Simulation summary

DFT (r2SCAN) gives As4 Ir4 Se1 Te3 [No. 146] a ρ of 10.91 g/cm^3, an average distance from each atom to its closest neighbor of 2.523 Å, a cell parameter a of 8.672 Å, a c lattice constant of 10.72 Å, a mean bond length at the Te site for 4-fold coordination of 2.617 Å and a mean bond length at the Se site for 4-fold coordination of 2.580 Å.

r²SCAN+SOC gives Hf1 N6 Ti5 [No. 164] a computed band gap Eg of 0.0 eV.